DFT results

N12 gives Cu4Ag2Al9 [C2/m, monoclinic] ([010] axis strained uniaxially by +0.75%) a volume of 14.7 Å3/atom.